## CaO3Se in R3c
r2SCAN+U results
calculated Eg: 3.9 eV